Crystal  Symmetry  Method  Result
Al2Ba2CsF11  I4/mmm  r2SCAN  mean electron effective mass 0.61 m_e
GeLa2Zn  P21/m  r2SCAN  bulk modulus 55 GPa
Pd3SSe2  P42/mbc  r2SCAN  volume 19.2 Å³/atom
Sc4AgS2  Cmcm  r2SCAN  states at the Fermi level 0.48 per eV per atom
BaMg2ZnGa  I4mm  r2SCAN  colour CIELAB (L*) 83; colour CIELAB (a*) -2; colour CIELAB (b*) 5; colour CIELAB (C*) 5
C8H22I6N2  P-1  r2SCAN+SOC  r2SCAN gap with the coupling 1.40 eV
MgPdSr  P4/nmm  r2SCAN  nearest neighbours (Mg–Pd) 2.75 Å; nearest neighbours (Sr–Pd) 3.29 Å
Sr3YbIrO6  R-3c  HSE06  calculated band gap 2.93 eV